Simulation summary

Compound	Space group	Method	Lowest optical phonon at the zone centre (negative if imaginary) [cm⁻¹]
Rh-Co-Pt compound RhCo3Pt2	P-3m1	PET-OMat-S (machine-learned potential)	50.47